crystal; symmetry; case; functional; remark; result
indium gallium zinc oxide (InGaZnO4); P2/m; Ga-site vacancy paired with a Hf-on-In substitution (V(Ga)–Hf(In)), with an ordered cation distribution, In sublattice site surrounded by 6 O at 2.19 Å on average, net spin moment 1 μB when the charge is +1 and 2 μB when it is 0, in a metastable geometry when it is +1; HSE06 + one-dimensional multiphonon theory; "may be a broken-symmetry spin state; one charge is never the lowest (negative U); the carrier's state changes on the way, so the curve is extrapolated; from an extrapolated curve; other routes probably dominate; such values missed their lab check badly, and real capture can be far faster"; "electron-capture cross section of the +1 charge state at 300 K, direct multiphonon process 4.4e-21 cm²; electron-capture cross section of the +1 charge state at 150 K, direct multiphonon process 1.5e-22 cm²; electron-capture cross section of the +1 charge state at 450 K, direct multiphonon process 7.4e-20 cm²; C_n (300 K, direct multiphonon capture, defect charge q = +1 before capture) 1e-13 cm³/s; activation energy of the electron capture cross-section near 300 K, charge state +1 0.17 eV"
diamond cubic Si; Fd-3m; C on Si's site next to Sb on Si's site, net spin 0 μB at charge +1 and 1 μB at charge 0; r2SCAN + one-dimensional multiphonon theory with HSE06 coupling; "the pair isn't bound at some charges; from an extrapolated curve; near or past the s-wave limit, so it only shows fast capture; such values missed their lab check badly, and real capture can be far faster"; electron-capture cross section of the +1 charge state at 300 K, direct multiphonon process 5.2e-13 cm²
rhombohedral perovskite lanthanum aluminum oxide; -; Fe-on-Al substitution (Fe(Al)), total magnetic moment 4 μB for q = +1 and 5 μB for q = 0; HSE06 + one-dimensional multiphonon theory; "the carrier changes its orbital on the way; from an extrapolated curve; such values missed their lab check badly, and real capture can be far faster"; "hole capture cross-section σ_p at 300 K via direct multiphonon emission, defect charge q = 0 before capture 2e-15 cm²; hole capture cross-section σ_p at 150 K via direct multiphonon emission, defect charge q = 0 before capture 3.2e-15 cm²; hole capture cross-section σ_p at 450 K via direct multiphonon emission, defect charge q = 0 before capture 1.5e-15 cm²; hole capture coefficient C_p at 300 K by direct multiphonon capture, initial charge state 0 1.5e-08 cm³/s; activation energy of the hole capture cross section near 300 K for charge state 0 -0.02 eV"
zinc-blende gallium(III) arsenide; -; As-site vacancy paired with a Zn-on-Ga substitution (V(As)–Zn(Ga)), total spin moment of 1 μB in the +1 charge state and 0 μB in the 0 charge state, with a metastable structure in the 0 charge state; HISS + one-dimensional multiphonon theory with HSE06 coupling; "one charge is never the lowest (negative U); one vibration describes it poorly; such values missed their lab check badly, and real capture can be far faster"; hole capture cross-section σ_p at 300 K via direct multiphonon emission, defect charge q = 0 before capture 5.7e-16 cm²
beta-gallia; -; H in an interstitial position paired with a Li-on-Ga substitution (H(i)–Li(Ga)), at the Ga site with 4 O neighbors (average distance 1.84 Å), spin moment 1 μB in the 0 charge state and 0 μB in the -1 charge state; r2SCAN + one-dimensional multiphonon theory with HSE06 coupling; "other routes probably dominate; such values missed their lab check badly, and real capture can be far faster"; electron-capture cross section of the 0 charge state at 300 K, direct multiphonon process 7.2e-22 cm²
zinc-blende cadmium(II) telluride; -; Tc-on-Cd substitution (Tc(Cd)), total magnetic moment 4 μB for q = +1 and 5 μB for q = 0; DD-r2SCAN + one-dimensional multiphonon theory with HSE06 coupling; "the spin is unsure; from an extrapolated curve; near or past the s-wave limit, so it only shows fast capture; such values missed their lab check badly, and real capture can be far faster"; hole capture cross-section σ_p at 300 K via direct multiphonon emission, defect charge q = 0 before capture 1.1e-13 cm²
rutile titania; P42/mnm; Au-on-Ti substitution (Au(Ti)), total magnetic moment 0 μB for q = +1 and 1 μB for q = 0; r2SCAN + one-dimensional multiphonon theory with HSE06 coupling; "one charge is never the lowest (negative U); depends on the cell's size; a lower state was found; from an extrapolated curve; other routes probably dominate; such values missed their lab check badly, and real capture can be far faster"; electron-capture cross section of the +1 charge state at 300 K, direct multiphonon process 2.8e-15 cm²
wurtzite zinc(II) oxide; -; P-on-O substitution (P(O)), total magnetic moment 1 μB for q = +2 and 0 μB for q = +1; DD-r2SCAN + one-dimensional multiphonon theory with HSE06 coupling; "one charge is never the lowest (negative U); other routes probably dominate; such values missed their lab check badly, and real capture can be far faster"; electron-capture cross section of the +2 charge state at 300 K, direct multiphonon process 1.9e-18 cm²